Simulation summary

Formula, Symmetry, System, Method, Remark, Result
Co4Pt6Ni2CuAu3, P1, -, r2SCAN meta-GGA, doubtful: it includes the strain energy of another functional's geometry, formation energy per atom -0.01 eV per atom
melilite-type V2CoK2O7, -, -, PBEsol+DMFT, -, max. long-lived d moment (PM state) 2.813 μB; largest instantaneous d-electron local moment 2.853 μB
NbMo2Se4Te2, -, "Bi substituting for Mo (next to 6 Se) in a sheet, 1 in 6", AM05, -, density of states within about 0.4 eV of the Fermi energy 0.543 states/eV per atom
ZnNi2V, "P4/mmm, No. 123", "(1 1 0) facet, 9.0 Å thick film", r2SCAN meta-GGA, -, vacuum work function 4.55 eV